Calculated properties

Within BEEF-vdW, ordered Mg$_{0.2}$Cd$_{0.2}$Zn$_{0.6}$Te (space group R3m) is found to have a ΔE$_f$ of -0.54 eV/atom. TaNi$_2$As$_2$ (space group P-3m1) was studied in r2SCAN+rVV10, where its cell volume per atom equals 14.9 Å^3/atom.